{"compound": "a free-standing (010) film of 6 cation layers cut from polar orthorhombic (Pca21) Hf0.5Zr0.5O2", "system": "polar axis c, Hf and Zr in alternate planes, 1×2 cell, bare", "method": "HSE06 on r2SCAN+rVV10 geometries", "remark": "this method missed its lab check; it may have no barrier to the lower form; only metastable; the k-mesh can miss a band edge", "IP (bulk VBM, higher-vacuum-level side) [eV]": 9.29, "ionization energy from the bulk VBM at the surface with the lower vacuum level [eV]": 8.44}